Computed values

[HSE] As vacancy near the interface of Al2O3 on cation-terminated In0.5Ga0.5As(001), in In0.5Ga0.5As, 1.9 Å from Al2O3/In0.5Ga0.5As interface 2, lower cation-terminated In0.5Ga0.5As(001) face, site coordinated by 2 Ga and 2 In (remark: one site in one model; includes a wider rearrangement of the stack; the defect moves or rebonds away from this site; this method missed its lab check): effective U for charge state +2 = -0.58 eV, effective U for charge state +1 = 1.01 eV
[rev-vdW-DF2//r²SCAN+rVV10] SiOCH model surface of methylated a-SiO2 (2.8 Si-CH3/nm², 1.4 OH/nm²), reaction O-[C3H9Si]* + Ru(EtCp)2 → O-Ru(EtCp)* + [C3H9Si]EtCp (Ru(EtCp)2 = bis(ethylcyclopentadienyl)ruthenium) at a full inhibitor layer of (dimethylamino)trimethylsilane (bound by SiMe3(NMe2) + H* → SiC3H9* + C2H7N; 0.7 per nm²), simulation cell cross-section 1.45 nm² (remark: not checked against measurements; a higher saddle may lie on the way; from a constrained structure, not a true saddle; one patch of a glass that a learned potential made; the slab may have a lower form): transition-state energy relative to the separated reactants = 3.10 eV, activation energy from the adsorbed state = 3.77 eV
[r²SCAN] beta-trisilicon tetranitride, germanium on the nitrogen site, 3-coordinate N site, mean N–Si bond length 1.73 Å, spin-only moments 0 μB (charge +1) and 1 μB (charge 0) (remark: one charge is never the lowest (negative U); other motions may carry the capture; such barriers missed their lab check, and real ones can be far lower): Marcus-theory energy barrier to hole capture, initial charge 0 = 0.54 eV
[r²SCAN-D4//ωB97X-D3(BJ)] gas-phase dissociative electron attachment e⁻ + SnMeCl3 → SnMeCl2⁻ + Cl (remark: not checked against measurements): 0 K thermochemical limit for the reaction = 0.70 eV
[r²SCAN ΔSCF on r²SCAN+rVV10 geometries] Ge(100)-p(2×2) (clean, buckled dimers), Si atom (in C3H9Si; bonded to 3 C, and to Ge of the surface) of the adsorbed product of the step SiMe3(NMe2) → SiMe3* + NMe2*, adsorbate coverage of 0.78 per nm² (remark: not checked against measurements; the product may have lower forms): Si 2p3/2 core-level shift relative to Si bonded to N and 3 C in gas-phase SiMe3(NMe2) = -1.13 eV, initial-state part of the Si 2p3/2 shift (relative to Si bonded to N and 3 C in gaseous SiMe3(NMe2)) = 1.01 eV, final-state (screening) part of the Si 2p3/2 shift (relative to Si bonded to N and 3 C in gaseous SiMe3(NMe2)) = -2.14 eV
[r²SCAN+rVV10//rev-vdW-DF2] CH3C_ads → CH2C_ads + H_ads on silicon-terminated tetragonal MoSi2(112) (remark: not checked against measurements; the surface itself rearranges): ΔE_rxn (species adsorbed separately) = 0.08 eV
[RPBE on rescaled r²SCAN geometries] TiN (titanium(III) nitride) [Fm-3m], isolated [100] wire in vacuum, 0.83 nm in diameter,, 24-atom Ti12N12 repeat unit: density of states at the Fermi level = 0.370 states/(eV atom)
[rev-vdW-DF2 with HSE06 band edges] molybdenite (molybdenum(IV) sulfide) [P63/mmc], zirconium on the molybdenum site, μi = μi(pure element) for every species (remark: not checked against measurements): formation energy with the Fermi level at midgap = -1.10 eV, most stable charge state with the Fermi level at midgap = -2 e
[r²SCAN-D4//ωB97X-D3(BJ)] gas-phase DEA channel LaCl3(NH3) + e⁻ → LaCl3⁻ + NH3 (remark: not checked against measurements): 0 K thermochemical limit for the reaction = -0.29 eV
[RPBE//r²SCAN+rVV10] amorphous Si2N2O with 1.7 NH2, 3.4 OH and 3.4 NH per nm², etch step (*NH)(*O)SiF2 + HF(g) + H2O(g) → (*O)SiF3···*NH2 + H2O(g) (HF adding across the Si-N back bond, with H2O as the proton's relay; once the site has reacted with 1 HF), at the Si that starts bonded to F at 1.58, F at 1.60, O at 1.62 and N at 1.68 Å, 1.18 nm² cell (remark: not checked against measurements; its edge-sharing tetrahedra may be unusually reactive; one patch of a glass that a learned potential made; one site of one small amorphous model; other bonds change too; the surface is metastable, as it has a lower form): E(separated products) − E(separated reactants) = -0.22 eV, reaction energy before product desorption (relative to isolated reactants) = -0.47 eV, desorption energy of the gas-phase product = 0.25 eV
[PBE0-D3(BJ)] gas-phase reaction Bi(SiH3)Cl2 → BiCl2 + SiH3: initial-state Bi-Si bond length for the ligand that is lost = 2.680 Å, total Wiberg-Mayer bond index to the leaving ligand = 0.96, relaxed force constant of the dissociating bond = 119 N/m, sum of Bader atomic charges over the leaving ligand in the reactant = 0.07 e, unrelaxed electronic dissociation energy = 215 kJ/mol
[ωB97M-V//r²SCAN+rVV10] Ti(NMe2)4 adsorbed on Si(111), with one CH3 on each top Si atom, undissociated, 0.87 molecules/nm² (remark: not checked against measurements): adsorbate binding energy Eb (more negative = stronger binding) = -0.62 eV
[PBEsol (partly with r²SCAN force constants) + T-matrix and Boltzmann transport] zinc blende cadmium(II) telluride, zinc on the cadmium site, neutral defects at 1e20 cm⁻³ (remark: the same calculation in r2SCAN missed its lab check; a lower structure may have been missed; this charge state may not be the stable one): LTC at 300 K with a 20 nm boundary MFP = 1.30 W/(m K), LTC at 300 K with a 100 nm boundary MFP = 2.40 W/(m K), LTC at 300 K with a 1000 nm boundary MFP = 4.19 W/(m K)
[r²SCAN+rVV10] S-substituted monoclinic ZrO2(-111) (10.5 O/nm² replaced, initially bare surface), 1.33 nm^2 surface supercell (remark: a rebuilt layer, which a real surface needn't reach): pre-modification mean Bader charge, lifted surface Zr bonded to 5 added S = 2.65 e, mean Bader charge after the modification, lifted surface Zr bonded to 5 S of the added atoms = 2.13 e
[optB88-vdW//rev-vdW-DF2] atomic hydrogen adsorbed on CoSi(100) exposing both Co and Si atoms (remark: the same calculation in rev-vdW-DF2 missed its lab check): formation energy relative to H2(g) = -0.19 eV
[rev-vdW-DF2//r²SCAN+rVV10] hydrogen-passivated (2×1) reconstruction of the silicon (001) surface, outside the reaction site, reaction C2H2(g) → C2H2* (addition to dangling bonds; one C atom bonds to each site) at the two atoms of one dimer (bare Ge and bare Ge), periodic surface cell, 2.36 nm² (remark: r2SCAN+rVV10 missed its lab check on barriers): activation barrier relative to the adsorbed state = 0.24 eV, transition-state energy relative to the separated reactants = -0.21 eV, reverse activation energy = 1.64 eV
[r²SCAN on HSE06 geometries] sapphire (aluminium oxide), native oxygen interstitial, charge +2, spin 1, about C1 symmetry, nucleus: O with 4 Al at 1.87 to 2.02 Å, 2.19 Å from the atom with the most spin (remark: a lower, rearranged state exists; the ground state is unsure): ¹⁷O quadrupole coupling constant = -1.21 MHz, Voronoi spin population of the atom = 0.196 electrons
[r²SCAN ΔSCF] amorphous InGaZnO4, Zn atom (neighbours O at 1.95, 2.02, 2.04 and 2.24 Å; H at 1.82 Å; nearest metal In at 2.93 Å; 1.82 Å from the defect) at an O vacancy holding two H (charge 0; as two H on metals; the missing O was bonded to 2 In, 1 Ga and 1 Zn; nearest metals In at 2.1 Å, Zn at 2.2 Å, Ga at 2.3 Å, In at 2.6 Å and Zn at 3.0 Å) (remark: not checked against measurements; a learned potential made the glass): zinc 2p core-level binding energy minus its mean value in the film without defects = -0.40 eV
[DD-PBE0 on HSE06 geometries] baddeleyite-type hafnium dioxide, interstitial tantalum, charge -2, spin 1/2, about C1 symmetry, nucleus: Hf with 7 O at 2.03 to 2.24 Å, 5.23 Å from the atom with the most spin (remark: this charge is never the stable one): Voronoi spin population of the atom = 0.014 electrons
[r²SCAN on r²SCAN+rVV10 geometries] pristine Ru(0001), surface Ru atom (bonded to 9 Ru, and to O of the adsorbate; level with the adsorbate-free surface's top heavy atom; one of 2 alike) beside intact adsorbed acetone, adsorbate coverage of 0.99 per nm²: ground-state Bader charge of Ru = 0.11 e, Bader charge on core-ionised Ru, counting the hole's positive charge = -0.17 e
[CCSD(T)//ωB97X-D3(BJ)] loss of O⁻ from WO2H on gas-phase electron attachment to leave neutral W(O)H (remark: not checked against measurements; some of this molecule's thresholds have a large triples correction): 0 K thermochemical limit for the reaction = 5.98 eV
[r²SCAN+rVV10//rev-vdW-DF2] N2H4 adsorbed on Rh(111) precovered with 2.0 CH2CHCH2 per nm², 1.01 nm² cell (remark: the same calculation in rev-vdW-DF2 missed its lab check on clean surfaces; the slab's lower magnetic state isn't used): adsorption energy ΔE_ads (exothermic negative) = -1.36 eV, ΔE_ads relative to the clean surface (positive = weaker adsorption) = 0.40 eV
[r²SCAN] Ga2O3 (amorphous), O atom (bonded to 3 Ga; 2.70 Å from the defect) at interstitial H (charge -1; as a hydroxyl; nearest metals Ga at 2.4 Å, Ga at 2.7 Å, Ga at 2.8 Å, Ga at 2.9 Å and Ga at 3.1 Å) (remark: such values missed their lab check; a learned potential made the glass; metals trap two of the electrons, and in HSE06 such forms are almost never as stable as charge +1): C_Q(¹⁷O) = 5.84 MHz, quadrupolar asymmetry parameter ηQ = 0.32
[r²SCAN + SOC] Y3Ni6Ga2 [Im-3m], crystal structure from r2SCAN: ρλ at constant λ = 25.7 ×10⁻¹⁶ Ω m²
[detailed balance with unit sticking on rev-vdW-DF2] cyclic adsorbate cyclo[C(CH2CH3)CH2CH2CH2CH] on a Co(0001) slab (remark: this method missed its lab check on binding energies): common logarithm of the desorption rate coefficient k_des in s⁻¹ at 200 °C = 6.1, common logarithm of the desorption rate coefficient k_des in s⁻¹ at 300 °C = 8.2, common logarithm of the desorption rate coefficient k_des in s⁻¹ at 400 °C = 9.7
[r²SCAN+rVV10] single Cr atom on unsupported 1H-phase MoS2 monolayer with a pore left by removing one Mo and its full shell of six S (remark: this method missed its lab check; the empty opening is metastable): depth of the deepest binding site below the free-atom energy (positive if bound) = 5.13 eV, most favorable site energy measured from bulk chromium = -1.38 eV, relative energy of the deepest site (zero: adatom on pristine sheet) = -3.76 eV
[B2GP-PLYP-D3(BJ)//ωB97X-D3(BJ)] TaHCl3 → TaHCl2 + Cl (gas phase) (remark: not checked against measurements): energy required to break the bond at T = 0 K = 4.64 eV
[rev-vdW-DF2] diffusion of the Ni self-interstitial along the coincidence interface of Pnma NiSi(010) with two sheets of graphene, cell matching 4:21, misorientation 12.6°, strain on graphene 2.4%/1% (remark: the same calculation in r2SCAN missed its lab check; an idealized interface): point-defect segregation energy from bulk NiSi (negative if exothermic) = -1.13 eV
[LAK + Boltzmann transport with a constant mean free path] alpha-MgPd3 [I4/mmm], crystal structure from r2SCAN (remark: not checked against measurements): orbital MR (B ⊥ I, Bλ = 100 T nm, three-axis average) = 2.6 %, orbital MR (B ⊥ I, Bλ = 1000 T nm, three-axis average) = 55 %, orbital LMR at B × MFP = 100 T nm (mean of three axes) = 1.0 %, orbital LMR at B × MFP = 1000 T nm (mean of three axes) = 17 %
[HSE06 on r²SCAN geometries] amorphous In-Ga oxide (In:Ga = 1:1), O atom (bonded to 1 In and 3 Ga; 2.70 Å from the defect) at an O vacancy holding one H (charge +1; as H on metal; the missing O was bonded to 3 In and 1 Ga; nearest metals Ga at 1.9 Å, In at 2.2 Å, In at 2.5 Å, In at 2.8 Å and In at 3.2 Å) (remark: such values missed their lab check; a learned potential made the glass): C_Q(¹⁷O) = 2.38 MHz
[r²SCAN+rVV10//rev-vdW-DF2] the reaction Mo(CH2CHCH2)Cp(CO)2* + O* → MoCp(CO)2* + CH2CH(CH2)O* on Mo(321) (remark: this method puts whole depositions too far uphill): ΔE_rxn (species adsorbed separately) = 0.48 eV
[LDA on r²SCAN geometries] GaP (gallium monophosphide) [F-43m], intrinsic-type stacking fault on the (111) plane, at an electron carrier density ne of 2×10^20 cm^-3 (remark: not checked against measurements): planar fault energy = 39.3 mJ/m²